Calculated properties

| Compound | Space group | System | Functional | Result |
|---|---|---|---|---|
| Zn7SeSTe5 | Cm | - | PET-MAD-S 1.6 (machine-learned potential) | lowest optical phonon at the zone centre (negative if imaginary) 47.75 cm⁻¹ |
| Pt3Al | Pm-3m | on the lattice of Pt3Ni | PET-OMat-S (machine-learned potential) | lowest optical phonon at the zone centre (negative if imaginary) 106.4 cm⁻¹ |
| ordered W$_{0.5}$Mo$_{0.5}$O$_3$ | P4cc | - | SevenNet-0 (machine-learned potential) | lowest optical phonon at the zone centre (negative if imaginary) -59.40 cm⁻¹ |
| ordered Ge$_{0.25}$Si$_{0.75}$ | P$\bar{4}$m2 | (100)-plane biaxial strain: +2%, cell clamped out of plane | Tersoff (force field) | lowest optical phonon at the zone centre (negative if imaginary) 208.7 cm⁻¹ |
| fluorite-type CoSi2 | Fm-3m | +2.4% biaxial strain in the (001) plane | GGA-PBEsol | lowest optical phonon at the zone centre (negative if imaginary) 309.6 cm⁻¹ |
| Co$_3$Mn | P$\bar{6}$m2 | - | MEAM (force field) | lowest optical phonon at the zone centre (negative if imaginary) 97.83 cm⁻¹ |
| sodium indate (NaInO$_2$) | R$\bar{3}$m | (0001)-plane biaxial strain: +2.4%, cell clamped out of plane | GGA-PBE | lowest optical phonon at the zone centre (negative if imaginary) 122.5 cm⁻¹; mean electronic relative permittivity 4.093; long-wavelength refractive index (mean over directions) 2.023 |
| C$_2$Na$_2$Pd | P$\bar{3}$m1 | - | GGA-PBEsol | lowest optical phonon at the zone centre (negative if imaginary) 88.74 cm⁻¹ |
| CuPt-ordered Ga$_{0.5}$Al$_{0.5}$As | - | - | GGA-PBE | lowest optical phonon at the zone centre (negative if imaginary) 72.00 cm⁻¹ |
| ordered AlP$_{0.5}$As$_{0.5}$ | P$\bar{4}$m2 | - | PET-OMAD-S (machine-learned potential) | lowest optical phonon at the zone centre (negative if imaginary) 109.2 cm⁻¹ |
| indium(III) sulfide (In$_2$S$_3$) | R$\bar{3}$m | (0001) in-plane biaxial strain of -1.5% | PET-OMat-S+D3(BJ) (machine-learned potential) | lowest optical phonon at the zone centre (negative if imaginary) -60.60 cm⁻¹ |
| ordered Ta$_{0.25}$Nb$_{0.75}$P | C2 | (001)-plane biaxial strain: +3%, cell clamped out of plane | PET-OMat-S (machine-learned potential) | lowest optical phonon at the zone centre (negative if imaginary) 123.9 cm⁻¹ |